Calculations on La2Ga [Pnma, no. 62] with r²SCAN yield a shortest La–Ga distance of 3.14 Å.
Calculations on TlAgUSe4 [P-1, no. 2] with r²SCAN+rVV10 yield a shortest Ag–Se distance of 2.51 Å, a d_NN(Se–Se) of 2.57 Å, a shortest U–Se distance of 2.74 Å and a shortest Tl–Se distance of 3.13 Å.
Calculations on La5Ge5Si2 [C2/m] with r²SCAN yield a shortest Ge–Si distance of 2.43 Å, a d_NN(Ge–Ge) of 2.79 Å, a shortest La–Ge distance of 3.10 Å and a shortest La–Si distance of 3.12 Å.
With r²SCAN, we obtain for NiSbAs [P2/m, no. 10] a shortest Ni–As distance of 2.45 Å and a shortest Ni–Sb distance of 2.46 Å.
Calculations on Ag6UF12 [R-3, no. 148] with r²SCAN yield a shortest U–F distance of 2.08 Å and a shortest Ag–F distance of 2.23 Å.
With r²SCAN, we obtain for Y3Mg3PdSi2 [P-62m, no. 189] a shortest Mg–Pd distance of 2.76 Å, a shortest Mg–Si distance of 2.81 Å and a shortest Y–Pd distance of 3.03 Å.
Calculations on Sc2Pd2Ge [C2/c] with r²SCAN yield a shortest Pd–Ge distance of 2.59 Å and a shortest Sc–Pd distance of 2.74 Å.
Calculations on La3Pd7P4 [C2/m, no. 12] with r²SCAN yield a shortest Pd–P distance of 2.41 Å, a shortest La–Pd distance of 2.79 Å and a shortest La–P distance of 3.05 Å.
Calculations on C7H6FNO4 [C2/c, no. 15] with r²SCAN+rVV10 yield a shortest H–O distance of 1.03 Å, a shortest H–N distance of 1.06 Å, a shortest C–H distance of 1.08 Å, a shortest C–O distance of 1.22 Å, a d_NN(C–C) of 1.38 Å and a shortest H–F distance of 1.43 Å.
Calculations on C15H13ClN2O3 [P-1] with r²SCAN+rVV10 yield a shortest C–Cl distance of 1.74 Å.
Calculations on LaCuPO [P4/nmm] with r²SCAN yield a shortest Cu–P distance of 2.34 Å and a shortest La–O distance of 2.37 Å.
Calculations on Ca3Pt8Au [R3m] with r²SCAN yield a d_NN(Pt–Pt) of 2.67 Å, a shortest Ca–Pt distance of 3.04 Å and a shortest Pt–Au distance of 3.08 Å.